First-principles data

Heusler Ir₂MnAl, 193Ir Mössbauer resonance by r2SCAN → QS(Ir) 0.23 mm/s, V_zz(Ir) 1.52 ×10²¹ V/m², (V_xx − V_yy)/V_zz at the Ir site 0.00
Sc₆IrAl₅ [Cmmm], 193Ir Mössbauer resonance by r2SCAN → QS(Ir) 0.96 mm/s, V_zz(Ir) 6.23 ×10²¹ V/m², (V_xx − V_yy)/V_zz at the Ir site 0.13
Co₅Ir [Amm2], 193Ir Mössbauer resonance by r2SCAN → QS(Ir) 0.93 mm/s, V_zz(Ir) 5.61 ×10²¹ V/m², (V_xx − V_yy)/V_zz at the Ir site 0.66
TiIrTe4 [P2/m], 193Ir Mössbauer spectrum by r²SCAN+rVV10 → QS(Ir) 2.03 mm/s, V_zz(Ir) 13.2 ×10²¹ V/m², (V_xx − V_yy)/V_zz at the Ir site 0.01
CaPtAu [Imma], 197Au Mössbauer resonance by r2SCAN → QS(Au) -3.40 mm/s, V_zz(Au) -31.7 ×10²¹ V/m², (V_xx − V_yy)/V_zz at the Au site 0.25
AuInGa2 [P21/m], 197Au Mössbauer spectrum by r2SCAN → QS(Au) 1.57 mm/s, V_zz(Au) 14.2 ×10²¹ V/m², (V_xx − V_yy)/V_zz at the Au site 0.49
LaAgAu₂ [Pmmn], 197Au Mössbauer resonance by r2SCAN → QS(Au) 1.46 mm/s, V_zz(Au) 12.6 ×10²¹ V/m², (V_xx − V_yy)/V_zz at the Au site 0.76
ErAu4 [I4/m], 197Au Mössbauer spectrum by r2SCAN → QS(Au) -0.92 mm/s, V_zz(Au) -8.13 ×10²¹ V/m², (V_xx − V_yy)/V_zz at the Au site 0.64
Pd₂IrTe₄ [C2/m], 193Ir Mössbauer resonance by r2SCAN → QS(Ir) -0.55 mm/s, V_zz(Ir) -3.39 ×10²¹ V/m², (V_xx − V_yy)/V_zz at the Ir site 0.61
Sr₄IrGa [C2/c], 193Ir Mössbauer resonance by r2SCAN → QS(Ir) -4.08 mm/s, V_zz(Ir) -26.3 ×10²¹ V/m², (V_xx − V_yy)/V_zz at the Ir site 0.17
NiCu₂Au [P4/mmm], 197Au Mössbauer resonance by r2SCAN → QS(Au) 0.12 mm/s, V_zz(Au) 1.17 ×10²¹ V/m², (V_xx − V_yy)/V_zz at the Au site 0.00
RhPd₈Au₂ [C2/m], 197Au Mössbauer resonance by r2SCAN → QS(Au) -0.22 mm/s, V_zz(Au) -2.07 ×10²¹ V/m², (V_xx − V_yy)/V_zz at the Au site 0.14
Pd₂AgAu [P4/mmm], 197Au Mössbauer resonance by r2SCAN → QS(Au) -0.51 mm/s, V_zz(Au) -4.80 ×10²¹ V/m², (V_xx − V_yy)/V_zz at the Au site 0.00
Y₄RuIr₂ [R3̄m], 193Ir Mössbauer resonance by r2SCAN → QS(Ir) -0.34 mm/s, V_zz(Ir) -2.23 ×10²¹ V/m², (V_xx − V_yy)/V_zz at the Ir site 0.00
Ba8Pd5Au [I-4], 197Au Mössbauer spectrum by r2SCAN → QS(Au) -1.32 mm/s, V_zz(Au) -12.5 ×10²¹ V/m², (V_xx − V_yy)/V_zz at the Au site 0.00
LaScAu₂ [P4/mmm], 197Au Mössbauer resonance by r2SCAN → QS(Au) -2.00 mm/s, V_zz(Au) -18.8 ×10²¹ V/m², (V_xx − V_yy)/V_zz at the Au site 0.00
IrB₃ [P6₃/mmc], 193Ir Mössbauer resonance by r2SCAN → QS(Ir) 0.23 mm/s
AgAu [Pmma], 197Au Mössbauer resonance by r2SCAN → QS(Au) -0.54 mm/s, V_zz(Au) -5.00 ×10²¹ V/m², (V_xx − V_yy)/V_zz at the Au site 0.25
Ca₃IrN₃ [Cmcm], 193Ir Mössbauer resonance by r2SCAN → QS(Ir) 3.67 mm/s, V_zz(Ir) 23.8 ×10²¹ V/m², (V_xx − V_yy)/V_zz at the Ir site 0.09
Sr₄AuIn₃ [P4/mmm], 197Au Mössbauer resonance by r2SCAN → QS(Au) -0.50 mm/s, V_zz(Au) -4.69 ×10²¹ V/m², (V_xx − V_yy)/V_zz at the Au site 0.00
Ca3Au2Al3 [Pnma], 197Au Mössbauer spectrum by r2SCAN → QS(Au) 1.09 mm/s, V_zz(Au) 10.1 ×10²¹ V/m², (V_xx − V_yy)/V_zz at the Au site 0.39
Sc₅Ir₂Au₂ [Cmce], 193Ir Mössbauer resonance by r2SCAN → QS(Ir) -2.54 mm/s, V_zz(Ir) -15.1 ×10²¹ V/m², (V_xx − V_yy)/V_zz at the Ir site 0.74
SrIr4Sn6 [I-42m], 193Ir Mössbauer spectrum by r2SCAN → QS(Ir) 1.29 mm/s, V_zz(Ir) 7.82 ×10²¹ V/m², (V_xx − V_yy)/V_zz at the Ir site 0.66
Cs4AgAuO [P21/m], 197Au Mössbauer spectrum by r2SCAN → QS(Au) 0.29 mm/s, V_zz(Au) 2.57 ×10²¹ V/m², (V_xx − V_yy)/V_zz at the Au site 0.68
AuGeP [R3m], 197Au Mössbauer resonance by r2SCAN → QS(Au) -6.24 mm/s, V_zz(Au) -58.8 ×10²¹ V/m², (V_xx − V_yy)/V_zz at the Au site 0.00
BiAuS2 [R-3m], 197Au Mössbauer spectrum by r²SCAN+rVV10 → QS(Au) -5.12 mm/s, V_zz(Au) -48.3 ×10²¹ V/m², (V_xx − V_yy)/V_zz at the Au site 0.00
KAuI2Br2 [P21/c], 197Au Mössbauer spectrum by r²SCAN+rVV10 → QS(Au) 0.88 mm/s, V_zz(Au) 8.13 ×10²¹ V/m², (V_xx − V_yy)/V_zz at the Au site 0.39
CaAc₂IrO₆ [P2₁/c], 193Ir Mössbauer resonance by r2SCAN → QS(Ir) -5.28 mm/s, V_zz(Ir) -31.6 ×10²¹ V/m², (V_xx − V_yy)/V_zz at the Ir site 0.73
Hf4Ir2In5 [P2/m], 193Ir Mössbauer spectrum by r2SCAN → QS(Ir) 4.97 mm/s, V_zz(Ir) 30.4 ×10²¹ V/m², (V_xx − V_yy)/V_zz at the Ir site 0.62
CsK₂Au₃Bi₂ [R3̄m], 197Au Mössbauer resonance by r²SCAN+rVV10 → QS(Au) -3.79 mm/s, V_zz(Au) -35.6 ×10²¹ V/m², (V_xx − V_yy)/V_zz at the Au site 0.19
Ho₅Ir₄Si₁₀ [P4/mbm], 193Ir Mössbauer resonance by r2SCAN → QS(Ir) -1.31 mm/s, V_zz(Ir) -8.02 ×10²¹ V/m², (V_xx − V_yy)/V_zz at the Ir site 0.61
Ca₂IrPtAl₄ [Amm2], 193Ir Mössbauer resonance by r2SCAN → QS(Ir) 2.89 mm/s, V_zz(Ir) 18.6 ×10²¹ V/m², (V_xx − V_yy)/V_zz at the Ir site 0.17